First-principles data

transition-state theory on rev-vdW-DF2//r2SCAN+rVV10 gives the reaction O-SiMe3* + H → O-SiMe2(CH2)* + H2 (hydrogen abstraction by a radical; following O-H* + SiMe3(NMe2) → O-SiMe3* + HNMe2; the grafted Si is bonded to one O of the surface) on α-cristobalite SiO₂(101) with single silanols (one OH per surface Si) at 4.9 per nm² (1.63 nm² surface cell) (remark: not checked against measurements) a log10(rate/s⁻¹) per free site from the gas at 1 Torr, 100 °C of 4.6, a log10(rate/s⁻¹) per free site from the gas at 1 Torr, 200 °C of 4.8, a log10(rate/s⁻¹) per free site from the gas at 1 Torr, 300 °C of 4.9 and a log10(rate/s⁻¹) per free site from the gas at 1 Torr, 400 °C of 5.0.

transition-state theory on HSE06-D3(BJ)//r2SCAN+rVV10 with a CCSD(T) cluster correction gives the reaction SiH3(g) + H* → SiH4(g) (abstraction by a radical) at a surface Si atom at a step's edge on hydrogen-passivated silicon (001) 2×1 surface having SB steps without rebonded edge atoms (4.73 nm² surface cell) (remark: r2SCAN+rVV10 missed its lab check on barriers; a barrierless path may exist) a log10(rate/s⁻¹) per free site from the gas at 1 Torr, 400 °C of 4.1, a log10(rate/s⁻¹) per free site from the gas at 1 Torr, 600 °C of 4.0, a log10(rate/s⁻¹) per free site from the gas at 1 Torr, 800 °C of 4.1 and a log10(rate/s⁻¹) per free site from the gas at 1 Torr, 1000 °C of 4.1.

transition-state theory on r2SCAN+rVV10 predicts that the etch step (*Ge)Ge(OH)3 + H2O(g) → *GeH + Ge(OH)4(g) (H2O breaking the last Ge-Ge back bond; once the site has reacted with 2 H2O) on Si0.5Ge0.5(100)-(2×1), with one H on each dimer atom (1.22 nm² cell) (remark: this method missed its lab check on barriers; one random arrangement of the alloy) has a log10(rate/s⁻¹) per free site, from the gas at 1 Torr and 25 °C of -18.7, a log10(rate/s⁻¹) per free site, from the gas at 1 Torr and 250 °C of -10.0, a log10(rate/s⁻¹) per free site, from the gas at 1 Torr and 600 °C of -5.3, a common logarithm of the elementary-step rate constant in s⁻¹ at 25 °C, referenced to the adsorbed state of -15.5, a common logarithm of the elementary-step rate constant in s⁻¹ at 250 °C, referenced to the adsorbed state of -3.9 and a common logarithm of the elementary-step rate constant in s⁻¹ at 600 °C, referenced to the adsorbed state of 2.2.